Compound & Space group & System & Functional & Remark & Result \\
\hline
Bi$_{2}$Si$_{3}$O$_{9}$ & P6$_{3}$/m & selenium on the bismuth site (SeBi), 1 out of 4 & r2SCAN & - & lattice constant a 6.833 Å; mean distance from the doped site to its 3 nearest neighbours 1.880 Å; change in volume per atom 0.540 % \\
CaRu$_{2}$O$_{6}$ (calcium ruthenium oxide) & P$\bar{3}$1m & (11$\bar{2}$0) slab, film 7.8 angstroms in thickness & SCAN+rVV10 & - & work function 5.2 eV \\
intermetallic AuAg$_{2}$ & P$\bar{6}$2m & lithium on the gold site (LiAu) (site 1 of 2), 1 out of 9 & r2SCAN-L & doubtful: it includes the strain energy of another functional's geometry & substitution energy -0.5 eV \\
YSc6InSiN7 & P1 & far pair & HSE06 & - & calculated widest gap near the Fermi level 0.257 eV; calculated gap between filled and empty levels 0.000 eV \\
CuAl2-type Ta$_{2}$Ni & - & sodium on the tantalum site (NaTa), 1 out of 16 & PBEsol & - & density of states within about 0.4 eV of the Fermi level 0.918 states/eV per atom \\
SrEuAg₂Cu₂Ge₄ & C222, #21 & - & PBEsol+U+SOC & - & net magnetic moment 0.7 μB/atom \\
Zr$_{3}$TaC$_{2}$N$_{2}$ & R$\bar{3}$m & neutral missing tantalum atom (VTa), 32 atoms/cell & r2SCAN+SOC & - & density of states within about 0.4 eV of the Fermi level 0.239 states/eV per atom \\
intermetallic Mg$_{4}$CuZn & - & (100)-cut slab, around 13 angstroms thick, outermost magnesium swapped out for indium & PBEsol & - & mean distance to the nearest neighbour 2.678 Å; height between the outermost atoms 11.81 Å; distance from a replaced site to the nearest atom of the rest of the film 2.708 Å \\